formula	symmetry	system	theory	remark	result
YSc2Hf3C3N3	Cm	-	DFT-LDA	-	calculated band gap 0.00 eV
Hf2C	R-3m	-	r2SCAN meta-GGA	-	a 3.282 Å; length of lattice vector c 15.70 Å; volumetric mass density 12.55 g/cm³; mean nearest-neighbor separation 2.261 Å; shortest interatomic contact 2.261 Å
LaPd2GaGe	P4/nmm	neutral carbon interstitial (C_i), 30-atom cell, from the pure elements	PET-OMAD-S (machine-learned potential)	-	defect formation energy 2.28 eV
InGa2AlSb4	P-42m	nickel on the gallium site (Ni_Ga), 1 in 8	DFT-LDA	-	calculated occupied-unoccupied gap 0.000 eV
triclinic NbS3	-	-	rev-vdW-DF2	-	formation energy from the elements -0.97 eV atom⁻¹
Ta4Cr3C7	R3	Hf substituting for Ta (site 1 of 2), 1 in 8	r2SCAN meta-GGA	-	a 8.208 Å; length of lattice vector c 7.583 Å; mean distance between the dopant and its 6 nearest neighbours 2.239 Å; change in average atomic volume 0.903 %
CaAgSeCl	R-3m	lead on the silver site (Pb_Ag), 1 in 8	rVV10	doubtful: the moment doesn't fit the electron count, so bands are partly filled on this k-mesh	net spin magnetisation per cell 0.678 μB; maximum local spin moment 0.049 μB
NiCuAl	Cmcm	(001) surface, 3.8 Å film	DFT-LDA	doubtful	N(E) within ~0.2 eV of EF 0.553 states/eV per atom